DFT results

transition-state theory on r2SCAN+rVV10 predicts that the reaction [C2H5O]* + Ru(EtCp)2 → EtCp* + [C2H5O]Ru(EtCp) (Ru(EtCp)2 = bis(ethylcyclopentadienyl)ruthenium) at a full inhibitor layer of ethanol (bound by EtOH → C2H5O* + ½ H2; 5.7 per nm²) on Ru(0001) (clean surface) (1.57 nm² cell, gas at 10 Pa) (remark: not checked against measurements; from a constrained structure, not a true saddle; the top may be a constrained point on the way into the layer; with estimated vibrations) has a log10(A / s⁻¹) for the reaction from the adsorbed state at 250 °C of 12.8 and a log10(k/s⁻¹) from the adsorbed state at 250 °C of -12.0. transition-state theory on r2SCAN+rVV10 predicts that the reaction O-[C4H12NSi]* + HfCp(OMe)3 → O-Hf(C5H5)(OMe)2* + [C4H12NSi]OMe (HfCp(OMe)3 = (cyclopentadienyl)trimethoxohafnium) at a full inhibitor layer of bis(dimethylamino)dimethylsilane (bound by SiMe2(NMe2)2 + H* → SiC4H12N* + C2H7N; 2.1 per nm²) on OH-terminated amorphous SiO$_{2}$ (4.1 OH nm⁻²) (1.45 nm² cell, gas at 10 Pa) (remark: not checked against measurements; an unconfirmed saddle; one patch of a glass that a learned potential made; the slab has a lower form; with estimated vibrations) has a log10(A / s⁻¹) for the reaction from the adsorbed state at 250 °C of 8.3 and a log10(k/s⁻¹) from the adsorbed state at 250 °C of -6.4. transition-state theory on r2SCAN+rVV10 gives the reaction Mo(NMe2)4 → MoC8H24N4* (in which the surface's N-Si bond parts; Mo(NMe2)4 = tetrakis(dimethylamido)molybdenum) on NH$_{2}$/NH-terminated amorphous Si$_{3}$N$_{4}$ (4.3 NH$_{2}$/nm², 4.3 NH/nm²) (1.16 nm² cell, gas at 10 Pa) (remark: this method missed its lab check on sticking probabilities; a structure isn't fully relaxed; its edge-sharing tetrahedra may be unusually reactive; one patch of a glass that a learned potential made; the adsorbed and transition states count from slightly different forms of the surface; the slab has a lower form; with estimated vibrations) a log10(A / s⁻¹) for the reaction from the adsorbed state at 250 °C of 11.9 and a log10(k/s⁻¹) from the adsorbed state at 250 °C of -1.7. transition-state theory on r2SCAN+rVV10 gives the reaction [C4H4N]* + MoO2Cl2 → Cl* + [C4H4N]MoO2Cl* at a full inhibitor layer of pyrrole (bound by pyrrole → C4H4N* + ½ H2; 3.9 per nm²), less one molecule per cell, on TiN (100), bare (1.78 nm² cell, gas at 10 Pa) (remark: not checked against measurements; from a constrained structure, not a true saddle; the top lies beyond the product, and no barrier on the way was located; with estimated vibrations) a log10(A / s⁻¹) for the reaction from the adsorbed state at 400 °C of 13.2. transition-state theory on r2SCAN+rVV10 gives the reaction [I]* + Hf(NMe2)4 → NMe2* + [I]Hf(NMe2)3 (Hf(NMe2)4 = tetrakis(dimethylamido)hafnium) at a full inhibitor layer of iodoethane (bound by EtI → C2H4* + I* + ½ H2; 2.7 per nm²), less one molecule per cell, on W(110) (clean surface) (1.48 nm² cell, gas at 10 Pa) (remark: not checked against measurements; from a constrained structure, not a true saddle; the reference layer relaxed to a lower form; with estimated vibrations) a log10(A / s⁻¹) for the reaction from the adsorbed state at 250 °C of 8.5 and a log10(k/s⁻¹) from the adsorbed state at 250 °C of 1.7. transition-state theory on r2SCAN+rVV10 gives the reaction O-H* + Ru(cymene)(chd) → O-Ru(chd)(cymene·H)* (Ru(cymene)(chd) = (1,3-cyclohexadiene)(p-cymene)ruthenium) on OH-terminated amorphous HfO$_{2}$ (6.7 OH nm⁻²) (1.19 nm² cell, gas at 10 Pa) (remark: this method missed its lab check on sticking probabilities; a lower path may exist; one patch of a glass that a learned potential made; with estimated vibrations) a log10(A / s⁻¹) for the reaction from the adsorbed state at 250 °C of 11.9 and a log10(k/s⁻¹) from the adsorbed state at 250 °C of -2.2. transition-state theory on r2SCAN+rVV10 predicts that the reaction HfCp(NMe2)3 → Hf(C5H5)(NMe2)2* + NMe2* (HfCp(NMe2)3 = (cyclopentadienyl)tris(dimethylamido)hafnium) at a full inhibitor layer of 3-hexyne (bound by hexyne → C6H9* + ½ H2; 2.7 per nm²), less one molecule per cell, on bare Cu(111) (1.48 nm² cell, gas at 10 Pa) (remark: not checked against measurements; an unconfirmed saddle; the inhibitors move aside, over an unknown barrier; with estimated vibrations) has a log10(A / s⁻¹) for the reaction from the adsorbed state at 250 °C of 9.8 and a log10(k/s⁻¹) from the adsorbed state at 250 °C of -6.8. transition-state theory on r2SCAN+rVV10 predicts that the reaction Ru(dmbd)(CO)2* + H2 → RuH(CO)2(dmbd·H)* on amorphous Al2O3 with 7.2 OH per nm², carrying the product of Ru(dmbd)(CO)3 → Ru(dmbd)(CO)2* + CO (1.11 nm² cell, gas at 10 Pa) (remark: not checked against measurements; a higher saddle may lie on the way; an unconfirmed saddle; from a constrained structure, not a true saddle; one patch of a glass that a learned potential made; the slab has a lower form) has a log10(A / s⁻¹) for the reaction from the adsorbed state at 250 °C of 10.2 and a log10(k/s⁻¹) from the adsorbed state at 250 °C of 0.8.